1. Ag7Sn (Fm-3m): MACE-MPA-0 (machine-learned potential) formation enthalpy 0.0 eV/atom
2. monoclinic BaGe2Br6 (C2/m, No. 12): optB88-vdW (remark: doubtful: it includes the strain energy of another functional's geometry) formation enthalpy -1.4 eV/atom
3. monoclinic RuCuAl2 intermetallic (Cm, No. 8): SevenNet-0 (machine-learned potential) (remark: doubtful: it relaxed to a cell whose proportions differ from the given one's by over 8%) formation enthalpy -0.5 eV/atom
4. SrCaCd2 (Fm-3m): DFT (LDA) formation enthalpy -0.4 eV/atom
5. trigonal BiGaSO6 (P312, No. 149): r2SCAN+D3(BJ) formation enthalpy -1.4 eV/atom
6. CaRh3Sn2 (P6mm): PET-OMat-S (machine-learned potential) formation enthalpy -0.6 eV/atom
7. rhombohedral Ba2CdCu intermetallic (R3m, No. 160): DFT-PBEsol formation enthalpy -0.1 eV/atom
8. orthorhombic Be2PN3 (Cmc21, No. 36): MACE-MPA-0 (machine-learned potential) formation enthalpy -1.1 eV/atom
9. triclinic ordered P2Se0.5S0.5 (P-1, No. 2): DFT (LDA) formation enthalpy -0.1 eV/atom
10. rhombohedral ordered In0.6Ga0.4P (R3m, No. 160): DFT-PBEsol formation enthalpy -0.3 eV/atom
11. rhombohedral HgInPS (R3m, No. 160): PET-MAD-S 1.6 (machine-learned potential) formation enthalpy -0.3 eV/atom
12. trigonal BaNbBiO6 (barium niobium bismuth oxide) (P312, No. 149): DFT (r2SCAN) formation enthalpy -2.3 eV/atom
13. monoclinic CaY3Au4Li4 intermetallic (Cm, No. 8): PET-MAD-S 1.6 (machine-learned potential) formation enthalpy -0.6 eV/atom
14. Mg2Hg4Se5S (Cm): DFT (r2SCAN) formation enthalpy -0.7 eV/atom
15. orthorhombic CoGe4 (cobalt germanide) (Ccce, No. 68): MACE-MPA-0 (machine-learned potential) (remark: doubtful) formation enthalpy -0.1 eV/atom
16. SrLa2O4 (C2/m): DFT (r2SCAN) (remark: doubtful: it includes the strain energy of another functional's geometry) formation enthalpy -3.4 eV/atom